Calculated properties

r2SCAN+rVV10 gives C5H5BrCuN3O2 (P21/c, No. 14) an elastic constant C46 of -1.0 GPa. r2SCAN+rVV10 predicts that C9H8O4S (P-1) has an elastic constant C45 of -1.0 GPa, an elastic constant C46 of 5.4 GPa and an elastic constant C56 of 1.8 GPa. r2SCAN meta-GGA predicts that BaMg2CrN4 (Pmn21) has an elastic constant C44 of 23.6 GPa, an elastic constant C55 of 56.7 GPa and an elastic constant C66 of 58.1 GPa. r2SCAN+rVV10 predicts that IrInH6 (C2, No. 5) (remark: elastically unstable) has an elastic constant C11 of 150 GPa, an elastic constant C12 of 88.1 GPa, an elastic constant C13 of 12.4 GPa, an elastic constant C22 of 150 GPa, an elastic constant C23 of -1.7 GPa and an elastic constant C33 of 24.6 GPa. r2SCAN meta-GGA gives Hf2Rh6C (Fm-3m) an elastic constant C11 of 365 GPa, an elastic constant C12 of 191 GPa and an elastic constant C44 of 127 GPa. r2SCAN meta-GGA gives Hf2TiC2 (C2/m) an elastic constant C44 of 117 GPa, an elastic constant C55 of 133 GPa, an elastic constant C66 of 129 GPa, an elastic constant C15 of 19.1 GPa, an elastic constant C25 of 4.9 GPa and an elastic constant C35 of -6.6 GPa. r2SCAN meta-GGA predicts that WPd6Pt2 (C2/m, No. 12) has an elastic constant C11 of 288 GPa, an elastic constant C12 of 183 GPa, an elastic constant C13 of 179 GPa, an elastic constant C22 of 303 GPa, an elastic constant C23 of 198 GPa and an elastic constant C33 of 294 GPa. r2SCAN+rVV10 gives Y8CS3 (R-3m, No. 166) an elastic constant C11 of 126 GPa, an elastic constant C12 of 34.4 GPa, an elastic constant C13 of 33.1 GPa, an elastic constant C33 of 119 GPa, an elastic constant C44 of 19.6 GPa and an elastic constant C14 of 5.1 GPa. r2SCAN meta-GGA predicts that Sc3CoP2 (Pnma) has an elastic constant C11 of 216 GPa, an elastic constant C12 of 85.2 GPa, an elastic constant C13 of 66.8 GPa, an elastic constant C22 of 231 GPa, an elastic constant C23 of 71.2 GPa and an elastic constant C33 of 164 GPa. r2SCAN+rVV10 predicts that Pd2Se3 (Cmcm) has an elastic constant C11 of 78.6 GPa, an elastic constant C12 of 21.7 GPa, an elastic constant C13 of 47.6 GPa, an elastic constant C22 of 33.2 GPa, an elastic constant C23 of 13.5 GPa and an elastic constant C33 of 83.6 GPa. r2SCAN meta-GGA predicts that LaPtAuAl2 (P4/nmm, No. 129) has an elastic constant C11 of 168 GPa, an elastic constant C12 of 69.1 GPa, an elastic constant C13 of 98.0 GPa, an elastic constant C33 of 165 GPa, an elastic constant C44 of 41.8 GPa and an elastic constant C66 of 13.5 GPa. r2SCAN+U predicts that ZnMn2O4 (I41/a, No. 88) has an elastic constant C16 of -0.4 GPa. r2SCAN meta-GGA predicts that CaY5 (Cm) has an elastic constant C44 of 23.0 GPa, an elastic constant C55 of 26.2 GPa, an elastic constant C66 of 24.8 GPa, an elastic constant C15 of -0.8 GPa, an elastic constant C25 of 6.0 GPa and an elastic constant C35 of 3.6 GPa. r2SCAN meta-GGA gives Co3Ir (Pmm2) an elastic constant C11 of 266 GPa, an elastic constant C12 of 133 GPa, an elastic constant C13 of 218 GPa, an elastic constant C22 of 434 GPa, an elastic constant C23 of 154 GPa and an elastic constant C33 of 402 GPa. r2SCAN meta-GGA predicts that TiGaSi (Cmcm, No. 63) has an elastic constant C44 of 86.9 GPa, an elastic constant C55 of 137 GPa and an elastic constant C66 of 102 GPa. r2SCAN+rVV10 gives La6SbSe5 (C2/m, No. 12) an elastic constant C46 of 28.2 GPa. r2SCAN meta-GGA predicts that Gd2S3-type Y2O3 (Pnma) has an elastic constant C44 of 59.3 GPa, an elastic constant C55 of 82.0 GPa and an elastic constant C66 of 70.3 GPa. r2SCAN+rVV10 gives Gd7CoI12 (P1) an elastic constant C45 of 1.6 GPa, an elastic constant C46 of -0.1 GPa and an elastic constant C56 of 0.3 GPa. r2SCAN meta-GGA gives HoRhSi (Pnma, No. 62) an elastic constant C11 of 237 GPa, an elastic constant C12 of 79.5 GPa, an elastic constant C13 of 102 GPa, an elastic constant C22 of 236 GPa, an elastic constant C23 of 118 GPa and an elastic constant C33 of 171 GPa. r2SCAN meta-GGA predicts that Zr2TiNi2Pd2As4 (Pm, No. 6) has an elastic constant C46 of -0.8 GPa. r2SCAN meta-GGA gives YSc2ZnN (P4/mmm, No. 123) an elastic constant C11 of 191 GPa, an elastic constant C12 of 78.1 GPa, an elastic constant C13 of 40.1 GPa, an elastic constant C33 of 220 GPa, an elastic constant C44 of 74.2 GPa and an elastic constant C66 of 78.8 GPa. r2SCAN meta-GGA gives Sc4GePSe2 (P2/m, No. 10) an elastic constant C46 of 15.2 GPa. r2SCAN+rVV10 gives Ba3In2P4 (Pnnm) an elastic constant C44 of 43.4 GPa, an elastic constant C55 of 31.3 GPa and an elastic constant C66 of 23.4 GPa. r2SCAN meta-GGA predicts that La2Pd3CuSi4 (P-4m2) has an elastic constant C11 of 213 GPa, an elastic constant C12 of 60.3 GPa, an elastic constant C13 of 98.6 GPa, an elastic constant C33 of 185 GPa, an elastic constant C44 of 71.0 GPa and an elastic constant C66 of 39.3 GPa. r2SCAN meta-GGA gives SrLaAg2 (P4/mmm, No. 123) an elastic constant C11 of 53.9 GPa, an elastic constant C12 of 31.2 GPa, an elastic constant C13 of 28.9 GPa, an elastic constant C33 of 66.3 GPa, an elastic constant C44 of 17.0 GPa and an elastic constant C66 of 23.8 GPa. r2SCAN+rVV10 gives C10H9ClN2O (P-1, No. 2) an elastic constant C11 of 32.3 GPa, an elastic constant C12 of 9.6 GPa, an elastic constant C13 of 4.5 GPa, an elastic constant C22 of 13.7 GPa, an elastic constant C23 of 9.6 GPa and an elastic constant C33 of 36.8 GPa. r2SCAN meta-GGA gives ZrMnAu6 (C2/m, No. 12) an elastic constant C46 of 6.8 GPa. r2SCAN+rVV10 predicts that In2Ta3Cl9 (C2/m) has an elastic constant C46 of -0.8 GPa. r2SCAN+U predicts that Ca2YMoO6 (P21/c) has an elastic constant C11 of 233 GPa, an elastic constant C12 of 124 GPa, an elastic constant C13 of 87.8 GPa, an elastic constant C22 of 268 GPa, an elastic constant C23 of 87.0 GPa and an elastic constant C33 of 252 GPa. r2SCAN meta-GGA predicts that Y2Rh3PdIn2 (P3m1, No. 156) has an elastic constant C11 of 189 GPa, an elastic constant C12 of 98.5 GPa, an elastic constant C13 of 91.2 GPa, an elastic constant C33 of 152 GPa, an elastic constant C44 of 35.3 GPa and an elastic constant C14 of 1.4 GPa. r2SCAN+rVV10 predicts that C5H5Ag2Cl2NS (P21/c, No. 14) has an elastic constant C46 of 1.1 GPa. r2SCAN+U gives CrVO4-III an elastic constant C11 of 267 GPa, an elastic constant C12 of 92.3 GPa, an elastic constant C13 of 79.1 GPa, an elastic constant C22 of 151 GPa, an elastic constant C23 of 50.0 GPa and an elastic constant C33 of 168 GPa.